Calculated properties

Formula, Space group, Functional, Remark, Result
Co₆AlGe, "P4/mmm, No. 123", r²SCAN, "metallic, and in good metals electrons carry most of the heat", B/G 2.05; longitudinal wave speed c_L 6.24 km s⁻¹; shear wave velocity 3.39 km s⁻¹; mean sound velocity v_m 3.78 km s⁻¹; Debye temperature T_D 502 K; κ_min 1.4 W/mK
Hf₄Ni₃Pd, "Pmm2, No. 25", r²SCAN, -, absorptive part of the interband relative permittivity at 3 eV 12; absorptive part of the interband relative permittivity at 5 eV 9.7
Sc₄Sb₂O, "I4/mmm, No. 139", r²SCAN, -, ε_1 at 633 nm 1.5; Im(ε) at 633 nm 7.3
LiCmSe₂, "I4₁/amd, No. 141", r²SCAN, -, electron density-of-states effective mass 1.5 m_e; conduction band effective density of states N_c at 300 K 4.7e+19 cm⁻³; separation between the lowest conduction band and the next one of the same spin 0.01 eV; effective mass of holes 0.95 m_e; valence band DOS mass 1.6 m_e; VB effective density of states at 300 K 5e+19 cm⁻³
Tl3NbS4, I-43m, r2SCAN+rVV10, -, pressure coefficient of the band gap dE_g/dP -119 meV/GPa; theoretical bandgap volume deformation potential α_V 3.31 eV; theoretical dE_g^dir/d ln V 3.31 eV; B 27.8 GPa
YPdCu4, P-6m2, r²SCAN, -, ρ × λ (worst axis) 14.3 ×10⁻¹⁶ Ω m²
Zr₂Cu₃Ga, "Fmmm, No. 69", r²SCAN, -, absorptive part of the interband relative permittivity at 0.5 eV 63; absorptive part of the interband relative permittivity at 0.75 eV 39; absorptive part of the interband relative permittivity at 1 eV 30; absorptive part of the interband relative permittivity at 1.25 eV 27; absorptive part of the interband relative permittivity at 1.5 eV 25; absorptive part of the interband relative permittivity at 2 eV 20
Heusler LiAg₂In, -, r²SCAN, -, n(Ag 4d) per atom summed over filled states 9.8; band center ε_4d − E_F of occupied Ag states -5.10 eV; n(In 5s) per atom summed over filled states 1.4; band center ε_5s − E_F of occupied In states -5.97 eV; n(In 5p) per atom summed over filled states 2.8; band center ε_5p − E_F of occupied In states -2.64 eV
Hf2AgIn3, P4/mmm, r²SCAN, -, "mean ε2 over 800–2500 nm (interband only, no Drude term) 28"
RbOsH₂Cl₈, "P1̄, No. 2", r2SCAN+rVV10, -, atomic volume 23.2 Å³ per atom
Pd₂Au₈In, "C2/m, No. 12", r²SCAN, -, distance between the nearest palladium and gold atoms 2.82 angstrom; NN Au–Au separation 2.86 angstrom; distance between the nearest gold and indium atoms 2.90 angstrom
α-eucryptite (LiAlSiO₄), "R3, No. 146", r²SCAN, -, n(Al 3p) per atom summed over filled states 0.7; band center ε_3p − E_VBM of occupied Al states -3.48 eV; n(Si 3p) per atom summed over filled states 0.9; band center ε_3p − E_VBM of occupied Si states -3.96 eV; n(O 2p) per atom summed over filled states 5.2; band center ε_2p − E_VBM of occupied O states -2.31 eV
N₂O, "Pnma, No. 62", r2SCAN+rVV10, -, electron density-of-states effective mass 3.6 m_e; conduction band effective density of states N_c at 300 K 1.7e+20 cm⁻³; splitting between the lowest and second-lowest conduction bands 0.00 eV; effective mass of holes 4.7 m_e; valence band DOS mass 9.4 m_e; VB effective density of states at 300 K 7.2e+20 cm⁻³
Sc₄PtIn₃, "P4/mmm, No. 123", r²SCAN, -, mean atoms-in-molecules (AIM) basin volume for Sc 12.7 Å³; mean atoms-in-molecules (AIM) basin volume for Pt 26.9 Å³; mean atoms-in-molecules (AIM) basin volume for In 30.9 Å³
La₆RhAg₂C, "P2₁/c, No. 14", r²SCAN, -, DOS at the Fermi level 0.98 per eV per atom
Rb₃CmF₈, "I4/mmm, No. 139", r²SCAN, -, electron density-of-states effective mass 8.2 m_e; conduction band effective density of states N_c at 300 K 5.9e+20 cm⁻³; separation between the lowest conduction band and the next one of the same spin 0.72 eV; separation between the spin-up and spin-down conduction band minima 2.51 eV; effective mass of holes 12 m_e; valence band DOS mass 9.4 m_e